DFT results

Crystal & Symmetry & Case & Method & A(¹³C) principal value (smallest in magnitude) [MHz] & ¹³C hyperfine tensor eigenvalue with the second-largest absolute value [MHz] & ¹³C hyperfine tensor eigenvalue with the largest absolute value [MHz] & Core-polarization correction to the ¹³C Fermi-contact hyperfine coupling [MHz] \\
\hline
4H-silicon carbide & P6_3mc, #186 & cadmium-for-silicon substitution, 4H polytype, charge -1, spin 1/2, on the hexagonal site of Si, about C1 symmetry, nucleus: C with 3 Si at 1.84 to 1.85 Å and 1 Cd at 2.22 Å, with the most spin & HSE & -0.65 & -0.73 & 128 & -50.2 \\